compound & space group & case & theory & remark & result \\
\hline
SiC & P6$_{3}$mc, no. 186 & C on Si's site at the C core of the basal 90° Shockley partial, 4H polytype, Burgers vector 1/3⟨1-100⟩, line along ⟨11-20⟩, glide plane (0001), core structure: glide set, with the double-period reconstruction, one defect per 12.3 Å of line & DFT (r2SCAN) & this method missed its lab check in Si & binding energy to the dislocation in charge state 0 (positive = attractive) 1.01 eV \\
aluminum nitride AlN & P6$_{3}$mc, no. 186 & interstitial Mg at the threading screw (c-type) dislocation, Burgers vector [0001], line along [0001], lowest core structure found, one defect per 10.0 Å of line & HSE06 on r2SCAN geometries & the same calculation in r2SCAN missed its lab check in Si; the core shifts or is rebuilt, so it depends on the defects' spacing & segregation energy to the dislocation with E$_{F}$ at VBM + 1.8 eV, sign chosen so that positive means attraction 4.32 eV; segregation energy to the dislocation with E$_{F}$ at VBM + 3.94 eV, sign chosen so that positive means attraction 8.47 eV \\